First-principles data

formula	space group	system	method	heat of formation [eV/atom]
Ni0.625Mg0.375MoO4	P2/c	random alloy	r2SCAN+U	-2.0